{"formula": "PbZn₂YMg", "sg": "I4̄m2, #119", "xc": "PBEsol", "V/N [Å3/atom]": 21.1}
{"formula": "Zn₂HgCdTe₄", "sg": "P3m1, #156", "xc": "LDA", "m_e* [mₑ]": 0.04}
{"formula": "AlIn₂ScO₆", "sg": "C2/m, #12", "xc": "PBEsol", "transverse sound velocity v_t of the polycrystalline aggregate [km s⁻¹]": 3.857, "elastic Debye temperature θ_D [K]": 575.4}
{"formula": "TiSe2Br2", "sg": "C2/m", "xc": "GW (G0W0@PBEsol)", "theoretical VBM–CBM gap [eV]": 1.78}
{"formula": "LaZn3", "sg": "Pmmn", "xc": "SOGGA", "heat of formation [eV atom⁻¹]": -0.27}
{"formula": "Sr2AgZn", "sg": "Amm2", "xc": "PBEsol", "remark": "without LO-TO splitting", "highest Γ-point phonon frequency [cm^-1]": 143}
{"formula": "V8Pd", "sg": "I4/mmm", "xc": "PBEsol", "heat of formation [eV atom⁻¹]": -0.10}
{"formula": "Bi₂Mg₄AsPO₁₂", "sg": "Amm2, #38", "case": "at 3 GPa", "xc": "M06-SX", "theoretical min. direct gap [eV]": 5.410}
{"formula": "silver aluminum oxide", "sg": "P6₃/mmc, #194", "case": "under +3.38% shear between [112̄0] and [0001]", "xc": "PBE0", "theoretical min. direct gap [eV]": 4.903}
{"formula": "BSiPN₄", "sg": "R3, #146", "case": "(101̄0) biaxial strain, ε = +1.5%", "xc": "r2SCAN+D4", "strain energy [meV per atom]": 7.829, "avg. in-plane stress (+ = tension) [GPa]": 7.069}
{"formula": "SnZrO₄", "sg": "P2₁/c, #14", "xc": "PET-OMAD-S (machine-learned potential)", "bulk elastic modulus [GPa]": 192}
{"formula": "Fr2Li3Cl5", "sg": "C2/m", "xc": "r2SCAN", "heat of formation [eV atom⁻¹]": -2.11}
{"formula": "chalcopyrite AIS", "xc": "r2SCAN", "density ρ [g/cm^3]": 4.836, "mean nearest-neighbour (NN) spacing [Å]": 2.501, "cell length a [Å]": 5.897, "lattice constant c [Å]": 11.33, "average bond length from S to its 4 closest atoms [Å]": 2.521, "expt.": "density 5 g/cm³ (chalcopyrite, low-temperature form), a = 5.828, c = 11.19 Å (chalcopyrite, 298 K, low-temperature form)"}
{"formula": "InTi₂", "sg": "P6₃/mmc, #194", "xc": "MACE-MPA-0 (machine-learned potential)", "remark": "without LO-TO splitting", "highest Γ-point phonon frequency [cm^-1]": 233}
{"formula": "Rh10NiPt", "sg": "I4/mmm", "xc": "vdW-DF2", "density of states within about 0.4 eV of the Fermi energy [states/eV per atom]": 1.766, "spin polarization near E_F [%]": -2.53, "highest spin magnetic moment among all atomic sites [μB]": 0.592, "alloy formation enthalpy from the P4/mmm parent compounds Rh₅Pt and Rh₅Ni [meV per atom]": -4.321}
{"formula": "Co₄Si", "sg": "I4/m, #87", "case": "ε_[001] = -1.5%, uniaxial", "xc": "PBEsol+DMFT", "max. long-lived d moment (PM state) [μB]": 0.461, "largest instantaneous d-shell magnetic moment [μB]": 1.499, "quasi-particle mass in units of the bare band mass": 1.800}
{"formula": "Ta3VWCr", "sg": "Imm2", "xc": "PBEsol", "average bond length from V to its 14 closest atoms [Å]": 2.902}
{"formula": "YCsSe₂", "sg": "P3̄m1, #164", "xc": "SCAN", "directionally averaged hole effective mass (harmonic mean) [mₑ]": 0.497}
{"formula": "SnPt₅", "sg": "C2/m, #12", "xc": "HSE06", "density of states within about 0.2 eV of the Fermi energy [states/eV per atom]": 0.472, "G_H [GPa]": 43.83, "Hill-averaged Young's modulus [GPa]": 123.9, "Hill-averaged Poisson ratio": 0.413, "longitudinal sound velocity v_l (polycrystalline) [km s⁻¹]": 3.940, "transverse sound velocity v_t of the polycrystalline aggregate [km s⁻¹]": 1.514}
{"formula": "InZr₄Sc", "sg": "Cmmm, #65", "xc": "HSE06", "remark": "without LO-TO splitting", "highest Γ-point phonon frequency [cm^-1]": 216}
{"formula": "Hf3BN", "sg": "R3m", "xc": "HISS", "theoretical VBM–CBM gap [eV]": 0.00}
{"formula": "AlGaB₂Sb₄", "sg": "Pmm2, #25", "case": "(001) biaxial strain, ε = +1%", "xc": "PET-OMat-S (machine-learned potential)", "lowest q = 0 optical phonon frequency ν_opt (minus sign if imaginary) [cm^-1]": 63.97}
{"formula": "NaScS2O8", "sg": "P-3m1", "xc": "LDA", "theoretical min. direct gap [eV]": 4.146}
{"formula": "Hf3CO2", "sg": "I4/mmm", "xc": "r2SCAN", "heat of formation [eV atom⁻¹]": -1.93}